Simulation summary

* Ga₄AlN₅ (space group P-4m2): r2SCAN meta-GGA ρ_calc 5.57 g/cm³, energy relative to competing phases 11 meV/atom, cohesive energy 4.71 eV/atom